First-principles data

amorphous SiO2 after drying, with 1.4 free OH/nm² and exposed, strained Si centers, surface O atom (bonded to Si, and to Si of the adsorbate; 0.3 Å below the adsorbate-free surface's top heavy atom) beside reacted Si(OEt)4 (split into C6H15O3Si (on O) and C2H5O (on Si)), coverage = 0.69/nm2
functional: PBEsol ΔSCF on r²SCAN+rVV10 geometries
remark: its lab check passed, but had no case like this; one small patch, and a learned potential made the glass; the surface is metastable, as it has a lower form; other products may be lower
O 1s binding energy (referenced to the vacuum level of the adsorbate-free surface, calibrated to one measured line): 538.00 eV
ΔBE(O 1s) vs. the substrate peak: -0.18 eV

indium vacancy near the a-Al2O3/a-In3GaZn2O8 interface, 2.3 Å into the a-In3GaZn2O8 from interface 1
functional: TASK
remark: one site in one model; the glass itself may hold the carrier; the defect moves or rebonds away from this site; the same calculation in HSE06 missed its lab check
Fermi level above the amorphous In3GaZn2O8 VBM at which charge states +1 and 0 have equal formation energy: 0.13 eV

the gas-phase dissociative electron attachment e⁻ + GeF(NH2) → GeF + NH2⁻
functional: PBE0-D3(BJ)//ωB97X-D3(BJ)
remark: not checked against measurements
thermodynamic threshold energy at 0 K: 3.25 eV

low-density a-InGaZnO4 (ρ = 4.75 g/cm³), In atom (with a share of the trapped electrons; neighbours O at 2.14, 2.16 and 2.19 Å; nearest metal Zn at 2.57 Å; 2.28 Å from the defect) at an O vacancy (charge 0; the missing O was bonded to 1 In, 1 Ga and 2 Zn; nearest metals Zn at 2.1 Å, Ga at 2.2 Å, In at 2.3 Å, Zn at 2.4 Å and Zn at 3.0 Å)
functional: r²SCAN ΔSCF
remark: not checked against measurements; a learned potential made the glass
In 3d XPS binding energy shift vs. the mean over In atoms in the defect-free film: -0.60 eV

amorphous HfO2 film on amorphous InGaZnO4, interstitial H (charge +1; 0.5 Å into the amorphous HfO2 from the interface; nearest its centre are H at 0.0 Å, O at 1.0 Å and O at 2.2 Å) in a stack
functional: PBEsol on HSE06 geometries
remark: atoms' shifts narrowly missed their lab check; one small model of the interface
initial-state O 1s BE shift due to the defect for the atom with the higher of 2 distinct values 3.3 Å from its center: 0.37 eV
defect-induced O 1s core-level binding energy shift (initial-state approximation, single atom at 3.5 Å from the defect centre, lower-valued of 2 groups there): 0.13 eV
initial-state O 1s BE shift due to the defect for the atom with the higher of 2 distinct values 3.5 Å from its center: 0.19 eV
Hf 4f ΔBE due to the defect (initial state, single atom, r = 3.6 Å from the defect centre): 0.20 eV

silicon (100)-(2×1) with a single hydrogen on each dimer atom, after 1.7 H per nm² are replaced by iodine, 1.18 nm^2 surface supercell
functional: r²SCAN+rVV10
remark: from a provisional projection
pre-modification mean ICOHP of the Si-Si back bonds that survive, at surface Si that becomes bonded to 1 added I: -5.35 eV
mean ICOHP per intact Si–Si back bond in the modified surface, surface Si carrying 1 added I: -5.32 eV

amorphous In-Ga-Zn oxide (In:Ga:Zn = 1:1:2), O atom (bonded to 1 In, 1 Ga and 2 Zn; to 1 Ga and 2 Zn without the defect; 3.72 Å from the defect) at interstitial H (charge +1; as a hydroxyl; nearest metals Zn at 2.3 Å, Zn at 2.6 Å, Zn at 2.6 Å, In at 2.7 Å and In at 2.8 Å)
functional: DFT (r2SCAN)
remark: such values missed their lab check; a learned potential made the glass
NQCC C_Q for ¹⁷O: -2.72 MHz
electric-field-gradient (EFG) asymmetry η: 0.66

initially bare α-Al2O3(0001), after adsorbing 5.1 HF per nm², reaction HF(g) → HF(surface, split or whole), 1.37 nm² cell
functional: RPBE//r²SCAN+rVV10
remark: not checked against measurements; a rebuilt layer, which a real surface needn't reach
cumulative average reaction energy up to this coverage, starting from zero: -1.89 eV
mean reaction energy between 2.9 nm⁻² and this coverage: -1.78 eV

Hf0.5Zr0.5O2 (Pca2₁), epitaxial constraint: polar phase (111), biaxial strain -2%, orientation of lowest energy for this phase, 1 SQS, Hf16Zr16O64
functional: r²SCAN+rVV10
average volume per cation: 32.73 Å³
mean in-plane stress (tensile positive): -8.7 GPa

BN (F-43m), B on N's site, in its lowest form at each charge
functional: hybrid DFT (HSE06)
remark: not checked against measurements
change in charged-state formation energy at EF = VBM, q = -1, hydrostatic ΔV/V = -1.5%: 181 meV
change in charged-state formation energy at EF = VBM, q = -1, hydrostatic ΔV/V = +1.5%: -180 meV
strain-induced change in formation energy of the defect in charge state -1 with the Fermi level at the valence band maximum, most favourable orientation, (001) biaxial strain of -2%: 149 meV
strain-induced change in formation energy of the defect in charge state -1 with the Fermi level at the valence band maximum, most favourable orientation, (001) biaxial strain of +2%: -674 meV
strain-induced shift in formation energy for the lowest-energy defect orientation, uniaxial stress along [110], +1% strain, q = -1, EF = E_VBM: -166 meV

monoclinic β polymorph of Ga2O3 (C2/m) with O-site Cl doping (site fraction 5.56%, dopant density 3.2×10²¹/cm³), periodic array of neutral dopants, site beside 3 Ga (1 of them tetrahedral), at the undoped r2SCAN lattice
functional: DFT (r2SCAN)
remark: the same calculation in HSE06 missed its lab check
SOC-induced change in the optical effective mass (undoped host, rigid-band approximation, same electron concentration): 0.0 %

(2×1)-reconstructed Ge(100) surface with each dimer capped by one OH and one H and all OH on the same side of the row, band of the bend of GeH bonded to three Ge (8 modes per cell), supercell cross-section 1.3 nm²
functional: DFT-PBEsol
remark: not checked against measurements
integrated IR absorption intensity per cell, polarised along the surface normal: 2.9 km/mol